Calculated properties

With GGA-PBEsol, we obtain for the Ruddlesden-Popper phase Sr2TiO4 ((001) film at -3% biaxial strain, space group Cmce) (remark: not checked against measurements) a frequency of the lowest optical mode at Γ in the 28-atom cell without LO-TO splitting of 74 cm^-1 and a maximum zone-center optical frequency ω_max for the 28-atom cell excluding LO-TO splitting of 886 cm^-1.
With ωB97M-V//PBE0-D3(BJ), we obtain for the gas-phase reaction InCl3 → InCl2 + Cl (remark: not checked against measurements) a ΔH_diss(298 K) of the bond of 361.9 kJ/mol, a Gibbs free energy of reaction at 298 K and 1 bar of 320 kJ/mol, a Gibbs free energy of reaction at 500 K and 1 bar of 291 kJ/mol and a Gibbs free energy of reaction at 700 K and 1 bar of 261 kJ/mol.
With LAK on r2SCAN geometries, we obtain for an In atom (neighbours O at 2.09, 2.10, 2.16 and 2.18 Å; nearest metal In at 3.31 Å; 1.98 Å from the defect) with the most spin in its sphere at an O vacancy (charge +1; the missing O was bonded to 4 In; nearest metals In at 2.0 Å, In at 2.2 Å, In at 2.3 Å, In at 2.7 Å and In at 3.4 Å) in amorphous In2O3 (remark: not checked against measurements; a learned potential made the glass; it may ionize in a larger cell; the isotropic part lacks core polarization; this form is never the stable one in HSE06) an isotropic part of the ¹¹⁵In hyperfine tensor of 1753 MHz, a ¹¹⁵In hyperfine coupling tensor principal component (smallest in magnitude) of 1694 MHz, a principal ¹¹⁵In hyperfine coupling constant of intermediate magnitude of 1699 MHz and a principal hyperfine parameter Aii of ¹¹⁵In (largest in magnitude) of 1867 MHz.
With binary-encounter-Bethe (BEB) theory on Hartree-Fock orbitals with an ωB97M-V threshold, we obtain for gaseous Ta(iPr)F4 (name: tetrafluoro(isopropyl)tantalum) (remark: not checked against measurements; Hartree-Fock's electronic state may differ from DFT's) a total electron-impact ionization cross section at 12 eV of 0.168 Å², a total electron-impact ionization cross section at 15 eV of 0.618 Å², a total electron-impact ionization cross section at 20 eV of 2.60 Å², a total electron-impact ionization cross section at 30 eV of 7.25 Å², a total electron-impact ionization cross section at 50 eV of 11.9 Å² and a total electron-impact ionization cross section at 70 eV of 13.7 Å².